We ran GGA-PBE on Y2STe2 (P-6m2) and found that its mean electron mass is 0.84 m_e.

We ran GGA-PBE on Au2PbS3 (Cc) and found that its mean electron mass is 0.35 m_e.

We ran WC on hexagonal La<sub>2</sub>O<sub>3</sub> (No. 164) (ε<sub>biax</sub> = +0.75% in the (10-10) plane) (remark: doubtful) and found that its mean electron mass is 1.39 m_e.

We ran mBJ on LiMg<sub>6</sub>AlO<sub>8</sub> (lithium magnesium aluminum oxide) (No. 123) and found that its mean electron mass is 0.45 m_e.